| Formula | Case | Functional | Remark | Quadrupole coupling C_Q of ¹⁷O [MHz] |
|---|---|---|---|---|
| a-InGaZnO4 model prepared by cooling at 270 K/ps | O atom (bonded to 1 In and 2 Ga; 2.78 Å from the defect) at an O vacancy (charge +2; the missing O was bonded to 1 Ga and 2 Zn; nearest metals Zn at 2.2 Å, Zn at 2.4 Å, Ga at 2.5 Å, Ga at 2.7 Å and Ga at 2.7 Å) | HSE06 on r2SCAN geometries | such values missed their lab check; a learned potential made the glass; includes a lasting rearrangement of the glass | -2.71 |